NiAgIn₄ (1 0 0) surface [I422], 6.7 Å thick
functional: DFT-PBEsol
mean distance to the nearest neighbour: 2.627 Å
distance between the film's outermost nuclei: 5.555 Å
shortest distance between two atoms: 2.591 Å

W2MoS3Se3 [Cm], sheet, 1 layer
functional: PBE+D3(BJ)
mean distance to the nearest neighbour: 2.446 Å
height between the outermost atoms: 3.440 Å
lattice constant a: 3.222 Å
lattice constant b: 16.70 Å

MgCdZn₂O₄ (0 1 0) surface [Cm], 5.0 Å thick
functional: DFT-PBEsol
mean distance to the nearest neighbour: 1.933 Å
distance between the film's outermost nuclei: 3.588 Å
shortest distance between two atoms: 1.869 Å

TaC [F-43m], (110) surface, 6.8 Å film
functional: DFT (r2SCAN)
mean distance to the nearest neighbour: 2.027 Å
distance between the film's outermost nuclei: 5.157 Å
shortest distance between two atoms: 2.006 Å